Simulation summary

Compound & Space group & Method & Frohlich mass (hole) [m_0] & Electron Fröhlich mass [m_0] \\
\hline
Ag2ZnSnS4 & I-42m & r²SCAN & 0.71 & 0.15 \\
yttrium carbodiimide (Y2(CN2)3) & C2/m, monoclinic & r²SCAN & 2.5 & 1.3 \\
Ba5Ta4O15 & P-3m1 & r²SCAN & 2.5 & 1.3 \\
Ba2MgB2S6 & C2/m, monoclinic & r²SCAN & 1.3 & 0.77 \\